First-principles data

Task: estimate the r2SCAN meta-GGA result for ZrCo2Ag in P3 (remark: the magnetic order is undecided).
Answer: maximum atomic magnetic moment μ_max 1.78 Bohr magnetons, saturation magnetisation μ_0M_s 0.43 T, magnitude of the spin polarization at the Fermi level 3 % and energy of the lowest non-ferromagnetic order relative to the ferromagnetic state 0.0 meV per magnetic atom

Task: estimate the r2SCAN+U+rVV10 result for TlNiInI6 in P312.
Answer: maximum atomic magnetic moment μ_max 1.54 Bohr magnetons, saturation magnetisation μ_0M_s 0.00 T and energy of the lowest non-ferromagnetic order relative to the ferromagnetic state -2 meV per magnetic atom

Task: estimate the r2SCAN meta-GGA result for Fe2GaGe in P4/mmm.
Answer: maximum atomic magnetic moment μ_max 2.65 Bohr magnetons, saturation magnetisation μ_0M_s 0.00 T, magnitude of the spin polarization at the Fermi level 0.00 % and energy of the lowest non-ferromagnetic order relative to the ferromagnetic state -34.2 meV per magnetic atom

Q: What does r2SCAN meta-GGA give for VMnRu2 in Fm-3m?
A: The maximum atomic magnetic moment μ_max is 3.56 Bohr magnetons, the saturation magnetisation μ_0M_s is 0.88 T, the magnitude of the spin polarization at the Fermi level is 84 % and the energy of the lowest non-ferromagnetic order relative to the ferromagnetic state is 20 meV per magnetic atom.

Q: What does r2SCAN meta-GGA give for Ga2TiO2 in P2/m (remark: the magnetic order is undecided)?
A: The maximum atomic magnetic moment μ_max is 0.19 Bohr magnetons, the saturation magnetisation μ_0M_s is 0.02 T, the magnitude of the spin polarization at the Fermi level is 48 % and the energy of the lowest non-ferromagnetic order relative to the ferromagnetic state is 0.0 meV per magnetic atom.

Task: estimate the r2SCAN meta-GGA result for Er2Fe14Co3 in R-3m (remark: 4f moments left out).
Answer: maximum atomic magnetic moment μ_max 2.96 Bohr magnetons, saturation magnetisation μ_0M_s 1.89 T, magnitude of the spin polarization at the Fermi level 38 % and energy of the lowest non-ferromagnetic order relative to the ferromagnetic state 134 meV per magnetic atom

Q: What does r2SCAN meta-GGA give for ScNiIr5SnB in Imm2?
A: The maximum atomic magnetic moment μ_max is 0.68 Bohr magnetons, the saturation magnetisation μ_0M_s is 0.10 T, the magnitude of the spin polarization at the Fermi level is 1 % and the energy of the lowest non-ferromagnetic order relative to the ferromagnetic state is 44.5 meV per magnetic atom.

Task: estimate the r2SCAN+U result for TiNb2O4 in P1.
Answer: maximum atomic magnetic moment μ_max 0.63 Bohr magnetons, saturation magnetisation μ_0M_s 0.00 T, magnitude of the spin polarization at the Fermi level 3 % and energy of the lowest non-ferromagnetic order relative to the ferromagnetic state -49 meV per magnetic atom

Q: What does r2SCAN+rVV10 give for Th5Ir2H8O6 in I4/mmm (remark: the magnetic order is undecided)?
A: The maximum atomic magnetic moment μ_max is 0.04 Bohr magnetons, the saturation magnetisation μ_0M_s is 0.03 T and the magnitude of the spin polarization at the Fermi level is 45 %.

Q: What does r2SCAN meta-GGA give for Sr6(O2)7 in C2/m?
A: The maximum atomic magnetic moment μ_max is 0.55 Bohr magnetons, the saturation magnetisation μ_0M_s is 0.00 T and the energy of the lowest non-ferromagnetic order relative to the ferromagnetic state is -2 meV per magnetic atom.

Q: What does r2SCAN meta-GGA give for ZrMnNi in Amm2?
A: The maximum atomic magnetic moment μ_max is 3.29 Bohr magnetons, the saturation magnetisation μ_0M_s is 0.66 T, the magnitude of the spin polarization at the Fermi level is 12 % and the energy of the lowest non-ferromagnetic order relative to the ferromagnetic state is 22 meV per magnetic atom.

Task: estimate the r2SCAN meta-GGA result for Mo3BN5 in P-1.
Answer: maximum atomic magnetic moment μ_max 0.84 Bohr magnetons, saturation magnetisation μ_0M_s 0.00 T, magnitude of the spin polarization at the Fermi level 0.00 % and energy of the lowest non-ferromagnetic order relative to the ferromagnetic state -99 meV per magnetic atom

Task: estimate the r2SCAN meta-GGA result for Y3MgSn2 in P-4m2.
Answer: maximum atomic magnetic moment μ_max 0.32 Bohr magnetons, saturation magnetisation μ_0M_s 0.16 T, magnitude of the spin polarization at the Fermi level 18 % and energy of the lowest non-ferromagnetic order relative to the ferromagnetic state 7 meV per magnetic atom

Q: What does r2SCAN+rVV10 give for Y2Cr2S5 in P21/c?
A: The maximum atomic magnetic moment μ_max is 3.41 Bohr magnetons, the saturation magnetisation μ_0M_s is 0.00 T and the energy of the lowest non-ferromagnetic order relative to the ferromagnetic state is -21 meV per magnetic atom.

Task: estimate the r2SCAN+U result for Mn2FeRuO6 in R3.
Answer: maximum atomic magnetic moment μ_max 4.06 Bohr magnetons and energy of the lowest non-ferromagnetic order relative to the ferromagnetic state -180 meV per magnetic atom

Q: What does r2SCAN+U give for Li4Zn7CoMo8Re4O48 in R3m (remark: the magnetic order is undecided)?
A: The maximum atomic magnetic moment μ_max is 2.48 Bohr magnetons, the saturation magnetisation μ_0M_s is 0.01 T and the energy of the lowest non-ferromagnetic order relative to the ferromagnetic state is 0.0 meV per magnetic atom.

Task: estimate the r2SCAN+U result for Fe7Ti4O18 in P3 (remark: the magnetic order is undecided).
Answer: maximum atomic magnetic moment μ_max 3.81 Bohr magnetons, saturation magnetisation μ_0M_s 0.14 T and energy of the lowest non-ferromagnetic order relative to the ferromagnetic state -203 meV per magnetic atom

Task: estimate the r2SCAN+rVV10 result for La2FeTe4 in Pbam.
Answer: maximum atomic magnetic moment μ_max 3.41 Bohr magnetons, saturation magnetisation μ_0M_s 0.00 T and energy of the lowest non-ferromagnetic order relative to the ferromagnetic state -28 meV per magnetic atom

Q: What does r2SCAN meta-GGA give for NbV2As3 in P-6m2?
A: The maximum atomic magnetic moment μ_max is 1.64 Bohr magnetons, the saturation magnetisation μ_0M_s is 0.00 T, the magnitude of the spin polarization at the Fermi level is 0.00 % and the energy of the lowest non-ferromagnetic order relative to the ferromagnetic state is -91.5 meV per magnetic atom.

Q: What does r2SCAN meta-GGA give for Ca2ZrCrC2N2 in P6_3/mmc?
A: The maximum atomic magnetic moment μ_max is 1.32 Bohr magnetons, the saturation magnetisation μ_0M_s is 0.00 T, the magnitude of the spin polarization at the Fermi level is 0.00 % and the energy of the lowest non-ferromagnetic order relative to the ferromagnetic state is -120 meV per magnetic atom.

Task: estimate the r2SCAN+rVV10 result for Ta2Bi2O in P2_1 (remark: the magnetic order is undecided).
Answer: maximum atomic magnetic moment μ_max 0.14 Bohr magnetons, saturation magnetisation μ_0M_s 0.00 T, magnitude of the spin polarization at the Fermi level 3 % and energy of the lowest non-ferromagnetic order relative to the ferromagnetic state 0.0 meV per magnetic atom

Q: What does r2SCAN+rVV10 give for Ni3TiTe5 in P21/m (remark: the magnetic order is undecided)?
A: The maximum atomic magnetic moment μ_max is 0.11 Bohr magnetons, the saturation magnetisation μ_0M_s is 0.02 T, the magnitude of the spin polarization at the Fermi level is 3 % and the energy of the lowest non-ferromagnetic order relative to the ferromagnetic state is 2 meV per magnetic atom.

Q: What does r2SCAN meta-GGA give for InIrO in P-1 (remark: the magnetic order is undecided)?
A: The maximum atomic magnetic moment μ_max is 0.26 Bohr magnetons, the saturation magnetisation μ_0M_s is 0.01 T, the magnitude of the spin polarization at the Fermi level is 4 % and the energy of the lowest non-ferromagnetic order relative to the ferromagnetic state is 0.0 meV per magnetic atom.

Task: estimate the r2SCAN meta-GGA result for FeAl2Ge in P2/m.
Answer: maximum atomic magnetic moment μ_max 0.90 Bohr magnetons, saturation magnetisation μ_0M_s 0.00 T and magnitude of the spin polarization at the Fermi level 8 %

Task: estimate the r2SCAN meta-GGA result for Hf6V2Ge in Amm2.
Answer: maximum atomic magnetic moment μ_max 1.52 Bohr magnetons, saturation magnetisation μ_0M_s 0.00 T and magnitude of the spin polarization at the Fermi level 0.00 %

Task: estimate the r2SCAN+U result for Ni2FeGaMo2O8 in Pmma.
Answer: maximum atomic magnetic moment μ_max 3.74 Bohr magnetons, saturation magnetisation μ_0M_s 0.00 T and energy of the lowest non-ferromagnetic order relative to the ferromagnetic state -160 meV per magnetic atom

Q: What does r2SCAN meta-GGA give for Fe9Rh4Pd3 in Pm-3m?
A: The maximum atomic magnetic moment μ_max is 3.33 Bohr magnetons, the saturation magnetisation μ_0M_s is 1.82 T, the magnitude of the spin polarization at the Fermi level is 78 % and the energy of the lowest non-ferromagnetic order relative to the ferromagnetic state is 15 meV per magnetic atom.

Q: What does r2SCAN meta-GGA give for Rb3NiO2 in P4_12_12 (remark: the magnetic order is undecided)?
A: The maximum atomic magnetic moment μ_max is 0.82 Bohr magnetons, the saturation magnetisation μ_0M_s is 0.08 T and the energy of the lowest non-ferromagnetic order relative to the ferromagnetic state is 0.0 meV per magnetic atom.

Task: estimate the r2SCAN+rVV10 result for Ru2P2S in P2_1.
Answer: maximum atomic magnetic moment μ_max 0.28 Bohr magnetons, saturation magnetisation μ_0M_s 0.00 T and magnitude of the spin polarization at the Fermi level 0.00 %

Task: estimate the r2SCAN+U result for ZnPtCrO3 in Cm (remark: the magnetic order is undecided).
Answer: maximum atomic magnetic moment μ_max 2.40 Bohr magnetons, saturation magnetisation μ_0M_s 0.49 T, magnitude of the spin polarization at the Fermi level 53 % and energy of the lowest non-ferromagnetic order relative to the ferromagnetic state 0.0 meV per magnetic atom

Q: What does r2SCAN+rVV10 give for AgMn2AlTe4 in I-4?
A: The maximum atomic magnetic moment μ_max is 4.34 Bohr magnetons, the saturation magnetisation μ_0M_s is 0.00 T and the energy of the lowest non-ferromagnetic order relative to the ferromagnetic state is -62 meV per magnetic atom.

Task: estimate the r2SCAN+U result for LaMnSnO5 in Pc.
Answer: maximum atomic magnetic moment μ_max 3.35 Bohr magnetons, saturation magnetisation μ_0M_s 0.44 T and energy of the lowest non-ferromagnetic order relative to the ferromagnetic state 0.8 meV per magnetic atom